{"formula": "gaseous SiFI", "case": "name: fluoroiodosilylene", "xc": "ωB97X-D3(BJ)", "ω_1 (harmonic, 3 modes in ascending order) [cm-1]": 202, "ω_2 (harmonic, 3 modes in ascending order) [cm-1]": 389, "ω_3 (harmonic, 3 modes in ascending order) [cm-1]": 857}
{"formula": "4H-silicon carbide", "sg": "P6_3mc", "case": "O_i-P_Si associate, 4H polytype, charge +1, C1 symmetry, local vibrational mode: the highest of 3 found about its light atoms, an asymmetric C-O-Si stretch", "xc": "PBEsol at r²SCAN's lattice", "remark": "the defect has a further local mode, which wasn't calculated", "harmonic vibrational wavenumber [cm-1]": 1260}